{"formula": "Fe3CdO4", "sg": "R-3m", "xc": "GGA-PBEsol", "maximum atom-resolved spin moment [μ_B]": 3.316, "near-Fermi-level density of states (DOS, window half-width ≈ 0.4 eV) [states/eV per atom]": 0.846}
{"formula": "GaNiMg2O6", "sg": "R3", "xc": "GGA-PBEsol", "maximum atom-resolved spin moment [μ_B]": 0.259}